First-principles data

## LaNiIn (space group P31m), substitutional Au impurity at the Ni site (6-fold site), site fraction 1/9
AM05 results
DOS within ~0.4 eV of E$_{F}$: 0.714 states/eV per atom

## Mg$_{2}$Sc$_{3}$Pd$_{3}$ (space group P6$_{3}$/mcm), neutral Pd-on-Sc antisite defect, periodic cell with 32 atoms
OFR2 results
DOS within ~0.4 eV of E$_{F}$: 0.686 states/eV per atom

## MoN (space group Pm-3m), neutral N vacancy, 24-atom cell
r²SCAN+SOC results
DOS within ~0.4 eV of E$_{F}$: 0.430 states/eV per atom

## CaPdZn$_{11}$ (space group P$\bar{1}$)
r²SCAN+D3(BJ)-ATM+SOC results
DOS within ~0.4 eV of E$_{F}$: 0.310 states/eV per atom

## NbW3S6Se2 (space group Imm2)
DFT-r2SCAN results
remark: doubtful
DOS within ~0.4 eV of E$_{F}$: 0.255 states/eV per atom

## HfMoSi (space group Pnma)
AM05 results
DOS within ~0.4 eV of E$_{F}$: 0.455 states/eV per atom

## Zr$_{3}$Nb$_{2}$MoN$_{6}$ (space group P$\bar{6}$m2)
DFT-HSE06 results
DOS within ~0.4 eV of E$_{F}$: 0.332 states/eV per atom

## SnGe2 (space group C2/m)
rMS-RPBEl results
DOS within ~0.4 eV of E$_{F}$: 0.073 states/eV per atom

## SnSi$_{15}$ (space group P3m1), neutral Si monovacancy (site 5 of 15), periodic cell with 64 atoms
DFT (LDA) results
DOS within ~0.4 eV of E$_{F}$: 0.105 states/eV per atom

## SrRhF$_{6}$ (space group R$\bar{3}$m), neutral F monovacancy, periodic cell with 24 atoms
TASK results
DOS within ~0.4 eV of E$_{F}$: 0.405 states/eV per atom
DOS spin polarization near E$_{F}$: -72.73 %
total magnetization of the cell: 2 μB
largest on-site spin moment: 0.661 μB

## Sn$_{4}$GeSi$_{3}$ (space group R3m)
DFT-PBEsol results
DOS within ~0.4 eV of E$_{F}$: 0.224 states/eV per atom

## MnCr$_{2}$TeO$_{8}$ (space group Cmmm)
DFT-PBEsol results
remark: not the ground state
DOS within ~0.4 eV of E$_{F}$: 0.342 states/eV per atom
DOS spin polarization near E$_{F}$: 54.59 %
largest on-site spin moment: 2.183 μB